At the DFT (r2SCAN) level, BaPb3 (Pm-3m) shows a V/N of 33.4 Å³/atom.
At the hybrid DFT (HSE06) level, Sr2TaMoO6 (C2/m) shows a calculated band-gap energy of 1.70 eV.
According to DFT (r2SCAN), NaEuZnO3 (P63mc) (remark: the magnetic order is undecided) has a net magnetic moment μ of 1.00 μ_B/atom.
According to r²SCAN+U, Y2Mo2O5 (P42/m) has a crystallographic density D_x of 6.16 g/cm³ and a signed distance to the hull of all other phases (positive above) of 243 meV/atom.
According to r²SCAN+U, Ca3Fe2Ge3O12 (Ia-3d) has a bulk elastic modulus of 141 GPa.
According to DFT (PBE), KZn4Sb3 (P-6m2) has a formation energy per atom of -0.16 eV/atom.
At the r²SCAN+rVV10 level, Li2MgSnSe4 (Pc) shows a formation energy per atom of -1.09 eV/atom.
At the DFT (PBE) level, Tm3Pd3Ge2Si (P-62m) shows a V/N of 18.6 Å³/atom.
At the DFT (r2SCAN) level, CeNi2GeP (I4mm) shows a formation energy per atom of -0.89 eV/atom.
At the DFT (r2SCAN) level, Lu2NbO5(OH) (P21/c) shows a V/N of 11.5 Å³/atom.
According to hybrid DFT (HSE06), RbNa2BO3 (Pmmn) has a calculated band-gap energy of 4.61 eV.
According to r²SCAN+rVV10, MnWCl7 (C2/m) has a largest atom-resolved magnetic moment of 4.27 μB, a saturation magnetization of 0.00 T and an energy advantage of parallel spin alignment over the best alternative arrangement of -5 meV per magnetic atom.
At the DFT (r2SCAN) level, anti-Ruddlesden-Popper Sr4Sb2O (I4/mmm) shows a V/N of 30.6 Å³/atom.
At the r²SCAN+rVV10 level, BiAs3Te6 (R-3m) shows a V/N of 30.0 Å³/atom.
According to DFT (r2SCAN), SnRe2O6 (C2/m) has a largest atom-resolved magnetic moment of 0.50 μB, a saturation magnetization of 0.00 T and an energy advantage of parallel spin alignment over the best alternative arrangement of -71 meV per magnetic atom.
According to r²SCAN+U, Cs3Ni2F10 (Pmmm) (remark: the magnetic order is undecided) has a largest atom-resolved magnetic moment of 0.79 μB, a saturation magnetization of 0.03 T, an abs((N_↑ − N_↓)/(N_↑ + N_↓)) at E_F of 100 % and an energy advantage of parallel spin alignment over the best alternative arrangement of 0.0 meV per magnetic atom.